| compound | system | theory | remark | result |
|---|---|---|---|---|
| amorphous InGaZnO₄ cooled from the melt at 270 K/ps | O atom (bonded to 2 Ga and 1 Zn; 2.28 Å from the defect) at an O vacancy holding one H (charge -1; as H on metal; the missing O was bonded to 2 In, 1 Ga and 1 Zn; nearest metals In at 1.9 Å, Ga at 1.9 Å, Zn at 2.0 Å, In at 2.7 Å and Ga at 3.6 Å) | r2SCAN | such values missed their lab check; a learned potential made the glass; it may ionize in a larger cell; metals trap two of the electrons, and in HSE06 such forms are almost never as stable as charge +1; the sign means little, as η is near 1 | nuclear quadrupole coupling constant C_Q of ¹⁷O 4.66 MHz; asymmetry parameter of the nuclear quadrupole interaction 0.94 |
| In-Ga-Zn oxide (amorphous, 1:1:4 metal atomic ratio) | O atom (bonded to 1 In, 1 Ga and 2 Zn; 3.69 Å from the defect) at interstitial H (charge -1; as a hydroxyl; nearest metals Zn at 2.3 Å, In at 2.6 Å, Ga at 2.7 Å, In at 2.8 Å and Ga at 2.8 Å) | r2SCAN | such values missed their lab check; a learned potential made the glass; it may ionize in a larger cell; metals trap two of the electrons, and in HSE06 such forms are almost never as stable as charge +1 | nuclear quadrupole coupling constant C_Q of ¹⁷O -1.80 MHz; asymmetry parameter of the nuclear quadrupole interaction 0.57 |
| In-Ga-Zn oxide (amorphous, 2:2:1 metal atomic ratio) | O atom (bonded to 3 In and 1 Ga at 1.94 to 2.43 Å), pristine structure from quench run 1 | HSE06 on r2SCAN geometries | such values missed their lab check; a learned potential made the glass | nuclear quadrupole coupling constant C_Q of ¹⁷O 3.53 MHz |